DFT results

At the RPBE on r2SCAN geometries level, one impact of a neutral 25 eV Kr atom on clean Si(100)-p(2×2) asymmetric-dimer surface after addition of 13.5 F/nm² (incident along the surface normal, on a trajectory passing 0.72 Å from the F atom 1.0 Å above the top and 1.81 Å from the Si atom 0.2 Å below the top, substrate at 0 K, at the moment of maximum force on the projectile) (remark: not checked against measurements; one trajectory, not a mean) shows a potential energy V (zero for the slab at rest with the projectile far away) of 7.00 eV.

At the r2SCAN level, one impact of a neutral 25 eV C atom on clean monoclinic HfO2(-111) surface (along the surface normal, aiming point 0.1 Å from the uppermost Hf atom, trajectory missing O at the top by 1.69 Å and Hf 0.9 Å below the top by 0.10 Å, 0 K slab, at the instant of maximum force on the projectile) (remark: not checked against measurements; one trajectory, not a mean) shows a potential energy V (zero for the slab at rest with the projectile far away) of 22.13 eV.